Ba2SrLa3Ca6 [I4mm] by DFT (PBEsol) => formation energy from the elements 0.09 eV per atom
tetragonal Sr$_2$Au [I4/mmm, No. 139] by DFT (PBEsol) => ρ$_{0λ}$ within the basal plane 14.89 10⁻¹⁶ Ω m², ρ × λ parallel to the c axis 16.02 10⁻¹⁶ Ω m², Poisson's ratio (Hill) 0.278, speed of sound (longitudinal, polycrystalline) 2.667 km s⁻¹, transverse elastic wave velocity in the polycrystal 1.480 km s⁻¹, Debye temperature from elastic constants 151.2 K
Ta2Nb2V2AsP5 [Cm] by DFT (r2SCAN) => calculated density 7.962 g/cm³, mean distance to the closest neighbouring atom 2.465 Å, cell parameter a 11.72 Å, unit-cell parameter b 3.290 Å, cell length c 9.916 Å, angle β between the conventional lattice vectors a and c 106.3 °
rhombohedral CdIn$_2$PbO$_6$ [R3, No. 146] by DFT (r2SCAN) (remark: doubtful) => direction-averaged optical dielectric constant 5.277, long-wavelength refractive index n$_∞$ averaged over polarisation directions 2.297